Task: estimate the HSE06 result for monoclinic PtPdIn (#12).
Answer: E$_f$ -0.65 eV/atom

Q: What does r2SCAN+rVV10 give for PdSe6Br2 (P-1)?
A: The atomic volume is 26.7 Å³ per atom.

Q: What does r²SCAN give for tetragonal CuGaO$_2$ (#122)?
A: The ρ$_{calc}$ is 5.850 g/cc, the mean nearest-neighbor separation is 1.916 Å, the unit-cell parameter a is 4.644 Å, the lattice parameter c is 8.699 Å and the shortest Cu nearest-neighbor distance is 2.098 Å.
In experiments on CuGaO2 (R-3m), the density is 6.034 g/cm³ (X-ray).

Q: What does HSE06 give for orthorhombic Ti$_3$Os (#71)?
A: The atomic volume is 15.7 Å³ per atom.

Q: What does SCAN+rVV10 give for monoclinic ordered Mg$_{0.4}$Cd$_{0.4}$Hg$_{0.2}$Se$_{0.2}$Te$_{0.8}$ (#8) (-2% biaxial strain in the (010) plane)?
A: The atomic volume is 31.9 Å³ per atom.

Q: What does evGW0@r2SCAN give for CsLiI2 (P4/nmm)?
A: The calculated minimum direct band gap is 6.369 eV.

Q: What does OFR2 give for rhombohedral Te$_3$Se$_5$O$_{18}$ (#146) (remark: doubtful: it includes the strain energy of another functional's geometry)?
A: The E$_f$ is -0.65 eV/atom.

Task: estimate the AK13 result for rhombohedral In$_4$Al$_3$P$_4$Sb$_3$ (#160).
Answer: hole effective mass m$_h$* harmonically averaged over directions 0.288 m₀